Relaxed structures from a DFT study of Zn on Ga's site at the Ga core of the 30° Shockley partial in GaSb (F-43m)

They can include metastable forms and reference structures, such as a clean host or a free molecule. Learned potentials proposed many of the starting structures, and made any amorphous part.

The defect in the dipole's cell (Ga287Sb288Zn, charge -1), relaxed in r2SCAN:
576
Lattice="23.1983 -21.2788 1.0439 21.9976 21.2788 -0.9209 0 0 17.3492" pbc="T T T"
Sb 13.517 10.182 -0.387
Ga 31.075 11.064 -0.314
Sb 18.609 6.636 -0.196
Sb 26.135 6.617 -0.164
Ga 21.122 7.509 -0.162
Ga 28.629 7.502 -0.222
Sb 21.089 10.165 -0.176
Sb 28.592 10.155 -0.227
Ga 23.597 11.045 -0.171
Ga 16.044 11.055 -0.248
Sb 16.07 13.719 -0.218
Ga 26.093 14.589 -0.164
Sb 23.716 3.081 -0.076
Ga 18.677 3.982 -0.124
Ga 26.215 3.961 -0.104
Sb 23.594 13.702 -0.133
Ga 18.593 14.596 -0.144
Sb 26.12 17.246 -0.085
Sb 18.657 17.254 -0.056
Ga 21.179 18.154 -0.027
Sb 14.02 -0.481 0.15
Ga 16.464 0.45 0.059
Ga 23.833 0.427 0.054
Ga 14.037 -3.144 0.305
Ga 29.052 -3.061 0.266
Sb 31.692 -7.495 0.434
Sb 34.215 -3.868 0.434
Ga 11.609 -6.828 0.501
Ga 34.21 -6.549 0.536
Sb 11.628 -4.214 0.509
Sb 9.078 -7.582 0.64
Ga 6.608 -3.129 0.772
Ga 36.76 -3.038 0.928
Sb 6.65 -0.45 0.934
Ga 4.213 0.483 1.046
Sb 44.595 -0.458 1.18
Ga 42.117 0.444 1.243
Sb 4.566 3.125 1.304
Sb 36.922 -0.392 1.407
Ga 7.121 3.993 1.374
Sb 7.179 6.655 1.478
Ga 37.296 4.046 1.619
Sb 37.347 6.687 1.655
Ga 9.716 7.506 1.692
Sb 12.361 3.046 1.831
Sb 34.817 3.198 1.814
Ga 32.358 7.56 1.794
Sb 32.341 10.201 1.826
Ga 12.257 11.102 1.754
Ga 14.869 3.976 1.95
Sb 14.814 6.636 1.863
Sb 29.885 6.634 1.94
Sb 17.313 10.175 1.935
Sb 10.368 -0.673 2.004
Ga 29.967 3.978 1.972
Sb 22.379 6.622 2.016
Ga 17.333 7.516 1.957
Ga 24.883 7.5 2.005
Sb 24.845 10.155 1.994
Ga 27.343 11.037 1.95
Ga 19.83 11.052 1.99
Sb 19.842 13.711 2.028
Sb 27.331 13.689 1.984
Ga 22.352 14.596 2.047
Sb 32.504 -0.449 2.105
Ga 27.63 0.418 2.146
Sb 19.946 3.09 2.068
Sb 27.477 3.08 2.066
Ga 22.451 3.967 2.078
Sb 22.402 17.254 2.134
Ga 24.908 18.153 2.112
Sb 25.132 -0.453 2.217
Ga 20.099 0.441 2.244
Ga 22.761 -17.266 2.347
Sb 17.61 -0.45 2.289
Ga 12.736 0.439 2.262
Sb 20.259 -18.168 2.379
Sb 22.83 -14.611 2.428
Ga 25.34 -13.723 2.44
Ga 22.828 -6.64 2.439
Sb 22.77 -3.987 2.371
Ga 17.754 -3.103 2.396
Ga 25.274 -3.104 2.372
Ga 17.84 -13.713 2.493
Sb 17.849 -11.062 2.52
Sb 25.367 -11.065 2.472
Ga 20.347 -10.178 2.472
Ga 27.882 -10.181 2.519
Sb 20.327 -7.525 2.456
Sb 27.877 -7.523 2.492
Ga 15.313 -6.662 2.536
Sb 15.273 -4.007 2.482
Sb 30.359 -3.969 2.469
Ga 32.872 -3.026 2.546
Ga 30.392 -6.624 2.575
Ga 10.337 -3.262 2.615
Sb 32.941 -11.093 2.685
Ga 12.847 -10.222 2.66
Sb 12.834 -7.579 2.694
Sb 35.476 -7.498 2.74
Ga 34.781 0.682 2.67
Ga 7.826 -6.713 2.826
Sb 7.841 -4.07 2.887
Ga 38.009 -6.651 2.983
Ga 8.112 0.456 2.993
Sb 38.063 -3.99 3.069
Ga 40.61 -3.127 3.166
Sb 3.05 -0.457 3.219
Ga 0.576 0.456 3.284
Sb 40.886 -0.472 3.398
Ga 38.415 0.391 3.498
Sb 8.432 3.071 3.529
Sb 38.532 3.083 3.728
Ga 36.105 7.552 3.843
Ga 10.999 3.887 3.923
Sb 10.996 6.578 3.893
Ga 33.618 4.154 3.976
Sb 33.585 6.766 3.974
Ga 13.517 7.502 4.005
Sb 13.518 10.18 3.951
Ga 31.093 11.054 4.019
Sb 31.204 3.072 4.142
Sb 18.602 6.629 4.143
Ga 28.637 7.519 4.11
Sb 28.597 10.17 4.11
Ga 16.042 11.061 4.091
Sb 16.06 13.727 4.123
Sb 16.154 3.09 4.162
Ga 18.67 3.972 4.217
Ga 26.215 3.963 4.223
Sb 26.145 6.62 4.171
Ga 21.115 7.506 4.176
Sb 21.09 10.164 4.16
Ga 23.597 11.047 4.166
Sb 23.605 13.706 4.202
Ga 18.585 14.597 4.2
Ga 26.108 14.595 4.171
Sb 26.157 17.256 4.248
Ga 31.302 0.38 4.295
Sb 23.719 3.085 4.258
Sb 18.64 17.255 4.295
Ga 21.158 18.152 4.317
Sb 21.393 -0.45 4.4
Sb 28.813 -0.452 4.387
Ga 16.294 0.445 4.428
Ga 23.881 0.433 4.374
Sb 23.997 -18.159 4.509
Ga 26.518 -17.258 4.525
Ga 21.51 -3.103 4.529
Sb 13.792 -0.476 4.544
Ga 19.013 -17.275 4.568
Sb 19.079 -14.616 4.642
Sb 26.593 -14.602 4.613
Ga 21.578 -13.725 4.606
Sb 21.597 -11.067 4.638
Ga 24.103 -10.181 4.637
Sb 24.089 -7.526 4.618
Ga 19.074 -6.645 4.626
Ga 26.6 -6.645 4.645
Sb 19.018 -3.992 4.562
Sb 26.547 -3.992 4.565
Ga 14.01 -3.125 4.646
Ga 29.057 -3.094 4.601
Ga 29.117 -13.72 4.68
Sb 29.156 -11.056 4.702
Ga 16.601 -10.185 4.7
Sb 16.581 -7.535 4.69
Sb 14.116 -11.091 4.794
Ga 31.682 -10.172 4.826
Sb 31.698 -7.497 4.769
Ga 11.546 -6.652 4.848
Sb 34.251 -3.885 4.772
Ga 34.222 -6.565 4.874
Sb 11.523 -3.981 4.862
Sb 9.072 -7.576 4.978
Ga 6.668 -3.141 5.103
Ga 36.816 -3.084 5.248
Sb 6.917 -0.474 5.21
Ga 34.901 0.7 5.177
Ga 4.417 0.456 5.335
Sb 44.511 -0.457 5.551
Ga 42.032 0.448 5.63
Sb 4.594 3.114 5.63
Sb 37.186 -0.466 5.69
Ga 7.136 3.985 5.693
Sb 7.191 6.649 5.803
Ga 37.34 4.056 5.916
Sb 37.361 6.695 5.99
Ga 9.724 7.503 6.023
Sb 34.871 3.199 6.073
Ga 12.258 11.099 6.093
Sb 12.321 3.027 6.188
Sb 14.801 6.618 6.205
Ga 32.353 7.568 6.177
Sb 32.338 10.207 6.183
Ga 14.849 3.952 6.294
Ga 29.948 3.973 6.292
Sb 29.88 6.632 6.272
Ga 17.323 7.506 6.294
Ga 24.883 7.499 6.338
Sb 17.31 10.167 6.268
Sb 24.843 10.153 6.331
Ga 19.829 11.045 6.326
Ga 27.341 11.034 6.291
Sb 27.325 13.684 6.33
Sb 32.752 -0.377 6.421
Sb 19.952 3.091 6.404
Sb 27.461 3.084 6.405
Ga 22.454 3.968 6.415
Sb 22.38 6.623 6.351
Sb 19.846 13.704 6.36
Ga 22.356 14.594 6.378
Ga 24.918 18.159 6.435
Ga 20.125 0.441 6.541
Ga 27.585 0.428 6.548
Sb 22.413 17.253 6.46
Sb 17.644 -0.455 6.56
Sb 25.101 -0.456 6.579
Sb 20.245 -18.165 6.722
Ga 22.752 -17.264 6.69
Sb 22.769 -3.987 6.714
Ga 17.756 -3.108 6.72
Ga 25.272 -3.107 6.714
Sb 22.825 -14.607 6.768
Ga 17.851 -13.707 6.825
Ga 25.335 -13.713 6.78
Sb 25.369 -11.056 6.809
Ga 20.35 -10.175 6.813
Sb 20.326 -7.522 6.8
Sb 27.889 -7.512 6.829
Ga 22.828 -6.641 6.781
Sb 15.276 -4.013 6.802
Sb 30.38 -3.952 6.806
Ga 12.568 0.422 6.763
Sb 17.853 -11.057 6.86
Ga 27.886 -10.172 6.859
Ga 15.319 -6.666 6.861
Ga 30.409 -6.615 6.909
Ga 32.898 -3.011 6.854
Sb 32.944 -11.096 7.022
Ga 12.847 -10.228 6.961
Sb 12.837 -7.586 6.958
Sb 35.474 -7.503 7.084
Ga 10.306 -3.258 7.14
Ga 7.819 -6.725 7.171
Ga 38.004 -6.65 7.335
Sb 7.817 -4.085 7.26
Sb 38.049 -3.987 7.439
Ga 40.591 -3.116 7.518
Sb 3.108 -0.449 7.479
Ga 7.938 0.481 7.499
Ga 0.632 0.458 7.561
Sb 10.29 -0.666 7.752
Sb 40.773 -0.452 7.794
Ga 38.285 0.479 7.939
Sb 8.393 3.093 7.886
Sb 38.509 3.139 8.082
Sb 10.985 6.583 8.236
Ga 36.105 7.561 8.18
Ga 10.977 3.898 8.273
Ga 33.641 4.006 8.295
Sb 33.621 6.664 8.303
Ga 13.512 7.501 8.344
Sb 13.519 10.177 8.287
Sb 28.592 10.152 8.447
Ga 16.045 11.052 8.427
Ga 31.075 11.062 8.361
Sb 16.172 3.087 8.497
Sb 31.175 3.118 8.482
Sb 18.608 6.636 8.478
Sb 26.133 6.618 8.511
Ga 21.12 7.51 8.513
Ga 28.629 7.497 8.451
Sb 21.088 10.165 8.499
Ga 23.595 11.045 8.504
Sb 16.073 13.716 8.456
Sb 23.593 13.703 8.542
Ga 18.596 14.595 8.531
Ga 26.092 14.591 8.51
Ga 31.414 0.474 8.56
Sb 23.714 3.082 8.598
Ga 18.676 3.983 8.55
Ga 26.211 3.964 8.57
Sb 26.119 17.247 8.59
Sb 18.662 17.253 8.619
Ga 21.183 18.154 8.647
Sb 21.343 -0.45 8.749
Sb 28.917 -0.444 8.695
Ga 16.461 0.449 8.734
Ga 23.836 0.428 8.73
Sb 24.01 -18.159 8.837
Ga 26.53 -17.26 8.85
Sb 14.018 -0.482 8.824
Ga 19.015 -17.27 8.914
Sb 26.599 -14.603 8.941
Ga 21.577 -13.722 8.947
Sb 19.004 -3.988 8.901
Sb 26.559 -3.982 8.903
Ga 21.499 -3.102 8.868
Ga 29.073 -3.093 8.941
Sb 19.076 -14.611 8.983
Ga 29.126 -13.73 9.01
Sb 21.602 -11.065 8.976
Sb 29.158 -11.064 9.038
Ga 16.59 -10.187 9.038
Ga 24.107 -10.177 8.976
Sb 16.566 -7.534 9.031
Sb 24.098 -7.521 8.955
Ga 19.061 -6.642 8.966
Ga 26.61 -6.638 8.982
Ga 14.036 -3.145 8.979
Sb 14.094 -11.068 9.132
Sb 31.693 -7.499 9.11
Sb 34.229 -3.879 9.111
Ga 31.682 -10.176 9.162
Ga 11.608 -6.829 9.175
Ga 34.214 -6.563 9.212
Sb 11.627 -4.215 9.183
Sb 9.077 -7.584 9.315
Ga 6.607 -3.129 9.447
Ga 36.775 -3.038 9.603
Sb 6.649 -0.45 9.609
Ga 4.213 0.484 9.721
Sb 44.602 -0.458 9.855
Ga 42.126 0.445 9.918
Sb 4.566 3.125 9.979
Ga 7.121 3.993 10.049
Sb 36.937 -0.392 10.074
Sb 7.179 6.654 10.153
Ga 37.312 4.05 10.294
Sb 37.351 6.69 10.331
Ga 9.717 7.504 10.367
Ga 12.259 11.096 10.428
Sb 12.361 3.046 10.506
Sb 34.828 3.217 10.497
Sb 14.814 6.635 10.539
Ga 32.36 7.559 10.475
Sb 32.34 10.2 10.501
Ga 14.869 3.976 10.624
Sb 29.887 6.63 10.612
Ga 17.333 7.516 10.632
Sb 17.313 10.175 10.61
Ga 27.342 11.038 10.623
Sb 10.367 -0.673 10.679
Sb 19.945 3.09 10.743
Sb 27.468 3.084 10.744
Ga 29.956 3.971 10.687
Sb 22.377 6.622 10.691
Ga 24.881 7.5 10.681
Sb 24.844 10.155 10.668
Ga 19.83 11.052 10.665
Sb 19.842 13.711 10.704
Sb 27.331 13.689 10.658
Ga 22.352 14.596 10.722
Sb 32.521 -0.432 10.81
Ga 22.45 3.967 10.755
Sb 22.403 17.254 10.81
Ga 24.908 18.154 10.787
Sb 25.139 -0.453 10.89
Ga 12.735 0.438 10.937
Ga 20.098 0.441 10.917
Ga 27.637 0.429 10.858
Ga 22.764 -17.265 11.022
Sb 22.773 -3.985 11.046
Sb 17.609 -0.45 10.963
Sb 20.262 -18.167 11.054
Sb 22.831 -14.609 11.103
Ga 25.342 -13.722 11.115
Sb 25.368 -11.064 11.147
Ga 20.349 -10.176 11.147
Sb 20.329 -7.523 11.13
Ga 22.831 -6.638 11.115
Ga 17.754 -3.103 11.07
Ga 25.278 -3.104 11.053
Ga 17.844 -13.71 11.168
Sb 17.851 -11.06 11.195
Ga 27.884 -10.181 11.194
Sb 27.879 -7.522 11.169
Ga 15.312 -6.663 11.21
Sb 15.272 -4.008 11.156
Sb 30.356 -3.973 11.157
Ga 32.868 -3.048 11.208
Ga 12.847 -10.224 11.335
Ga 30.396 -6.631 11.252
Ga 10.336 -3.263 11.289
Ga 34.816 0.705 11.337
Sb 32.942 -11.095 11.361
Sb 12.833 -7.581 11.368
Sb 35.48 -7.506 11.415
Ga 7.825 -6.714 11.501
Sb 7.841 -4.07 11.561
Ga 38.012 -6.654 11.657
Sb 38.067 -3.993 11.745
Ga 8.111 0.456 11.668
Ga 40.614 -3.128 11.84
Sb 3.05 -0.456 11.894
Ga 0.577 0.457 11.961
Sb 40.893 -0.473 12.07
Ga 38.425 0.391 12.171
Sb 8.432 3.071 12.204
Sb 38.535 3.083 12.406
Ga 36.106 7.553 12.521
Ga 10.999 3.887 12.598
Sb 10.995 6.577 12.569
Sb 13.518 10.18 12.627
Ga 33.621 4.157 12.665
Sb 33.587 6.768 12.656
Ga 13.517 7.502 12.681
Ga 31.093 11.054 12.695
Sb 16.153 3.09 12.837
Sb 31.204 3.082 12.842
Sb 18.602 6.629 12.818
Sb 26.145 6.619 12.846
Ga 28.637 7.519 12.785
Sb 21.089 10.164 12.835
Sb 28.597 10.17 12.781
Ga 23.597 11.047 12.841
Ga 16.041 11.061 12.766
Sb 16.06 13.727 12.799
Ga 26.108 14.595 12.846
Sb 23.718 3.084 12.933
Ga 18.67 3.972 12.892
Ga 26.215 3.961 12.914
Ga 21.115 7.506 12.852
Sb 23.605 13.706 12.877
Ga 18.584 14.597 12.876
Sb 26.157 17.256 12.923
Ga 31.306 0.391 13.016
Sb 18.639 17.255 12.971
Ga 21.157 18.152 12.993
Sb 21.394 -0.45 13.071
Sb 28.819 -0.447 13.087
Ga 16.294 0.445 13.102
Ga 23.882 0.433 13.051
Sb 23.997 -18.159 13.185
Ga 19.016 -17.274 13.242
Ga 26.518 -17.258 13.2
Sb 19.018 -3.992 13.236
Sb 26.549 -3.99 13.245
Ga 21.51 -3.102 13.204
Sb 13.792 -0.476 13.219
Sb 19.08 -14.616 13.317
Sb 26.593 -14.601 13.288
Ga 21.579 -13.724 13.281
Sb 21.598 -11.066 13.313
Ga 24.103 -10.18 13.312
Sb 24.09 -7.525 13.294
Ga 19.075 -6.645 13.3
Ga 26.601 -6.643 13.323
Ga 14.01 -3.125 13.32
Ga 29.058 -3.09 13.293
Ga 29.117 -13.719 13.355
Sb 29.156 -11.056 13.378
Ga 16.601 -10.184 13.375
Sb 16.581 -7.534 13.364
Sb 31.698 -7.496 13.448
Sb 34.248 -3.886 13.443
Sb 14.117 -11.091 13.469
Ga 31.682 -10.171 13.501
Ga 11.546 -6.652 13.522
Ga 34.223 -6.564 13.542
Sb 11.523 -3.981 13.536
Sb 9.072 -7.576 13.652
Ga 6.668 -3.141 13.778
Ga 34.886 0.672 13.845
Ga 36.814 -3.081 13.917
Sb 6.916 -0.474 13.885
Ga 4.417 0.456 14.012
Sb 44.509 -0.457 14.228
Ga 42.029 0.447 14.308
Sb 4.594 3.114 14.306
Sb 37.186 -0.463 14.353
Ga 7.136 3.985 14.368
Sb 7.191 6.649 14.478
Ga 37.329 4.053 14.59
Sb 37.359 6.692 14.666
Ga 9.723 7.505 14.697
Sb 34.868 3.181 14.752
Ga 12.257 11.104 14.767
Sb 12.322 3.028 14.863
Sb 14.801 6.619 14.881
Sb 29.877 6.641 14.945
Ga 32.351 7.571 14.859
Sb 17.31 10.168 14.944
Sb 32.339 10.209 14.859
Ga 14.849 3.953 14.969
Ga 29.954 3.987 15.004
Sb 22.382 6.622 15.026
Ga 17.324 7.506 14.97
Ga 24.885 7.498 15.014
Sb 24.844 10.153 15.005
Ga 19.829 11.045 15.001
Ga 27.342 11.032 14.964
Sb 19.846 13.704 15.036
Sb 27.326 13.683 15.003
Sb 32.767 -0.344 15.122
Sb 19.952 3.091 15.078
Sb 27.468 3.078 15.084
Ga 22.455 3.967 15.092
Ga 22.356 14.594 15.053
Sb 22.411 17.253 15.135
Ga 24.917 18.159 15.11
Sb 17.645 -0.454 15.234
Ga 20.126 0.441 15.214
Sb 25.098 -0.456 15.252
Ga 27.585 0.417 15.264
Sb 20.243 -18.166 15.398
Ga 22.75 -17.264 15.365
Sb 22.824 -14.608 15.443
Sb 22.767 -3.989 15.388
Ga 17.757 -3.107 15.394
Ga 25.269 -3.106 15.394
Ga 12.569 0.423 15.438
Ga 17.849 -13.708 15.5
Ga 25.334 -13.714 15.455
Sb 17.852 -11.058 15.535
Sb 25.368 -11.056 15.484
Ga 20.348 -10.176 15.487
Ga 27.886 -10.17 15.534
Sb 20.325 -7.523 15.474
Sb 27.889 -7.51 15.506
Ga 15.319 -6.665 15.535
Ga 22.826 -6.642 15.457
Sb 15.276 -4.011 15.476
Sb 30.383 -3.938 15.494
Ga 32.898 -2.973 15.508
Ga 12.848 -10.225 15.636
Sb 12.838 -7.584 15.632
Ga 30.408 -6.601 15.585
Sb 32.943 -11.094 15.697
Sb 35.471 -7.498 15.759
Ga 7.819 -6.725 15.845
Ga 10.307 -3.258 15.815
Sb 7.817 -4.084 15.935
Ga 38.001 -6.647 16.009
Sb 38.041 -3.985 16.114
Ga 40.584 -3.115 16.193
Sb 3.106 -0.449 16.154
Ga 0.629 0.458 16.237
Ga 7.939 0.482 16.174
Sb 10.29 -0.665 16.427
Sb 40.761 -0.451 16.469
Ga 38.269 0.478 16.616
Sb 8.393 3.094 16.56
Sb 38.502 3.139 16.758
Ga 10.977 3.899 16.947
Sb 10.985 6.585 16.91
Ga 36.103 7.565 16.854
Ga 33.608 4.001 16.966
Sb 33.626 6.661 16.977
Ga 13.511 7.505 17.019
Zn 31.425 0.475 17.231
Sb 16.173 3.087 17.172
Sb 31.17 3.078 17.151
Sb 21.34 -0.451 17.423
Sb 28.956 -0.425 17.375
Sb 24.008 -18.159 17.512
Ga 26.528 -17.26 17.525
Ga 21.498 -3.103 17.543
Ga 19.008 -17.272 17.589
Sb 26.599 -14.603 17.615
Ga 21.573 -13.725 17.621
Sb 24.093 -7.527 17.63
Ga 19.06 -6.642 17.64
Sb 19.003 -3.988 17.576
Sb 26.555 -3.989 17.577
Sb 19.073 -14.614 17.658
Ga 29.125 -13.729 17.684
Sb 21.598 -11.069 17.651
Sb 29.157 -11.063 17.712
Ga 16.591 -10.185 17.713
Ga 24.103 -10.181 17.651
Sb 16.566 -7.533 17.705
Ga 26.601 -6.64 17.656
Sb 14.095 -11.065 17.806
Ga 31.681 -10.171 17.836
